formula, space group, method, remark, ΔH_mix relative to Al2Ge2O7 (C2/c) and Ga2Ge2O7 (C2/c) [meV per atom]
Al3GaGe4O14, P1, TPSS, doubtful: it includes the strain energy of another functional's geometry, 1.312
ordered Al0.5Ga1.5Ge2O7, #1, hybrid DFT (HSE06), doubtful: it includes the strain energy of another functional's geometry, 1.212